| Crystal | Space group | Method | Nearest-neighbour bond length d(Li–S) [Å] | Nearest-neighbour bond length d(Pu–S) [Å] | Nearest-neighbour bond length d(Cs–S) [Å] |
|---|---|---|---|---|---|
| Pu2LiCsS4 | No. 63 | r²SCAN+rVV10 | 2.38 | 2.77 | 3.42 |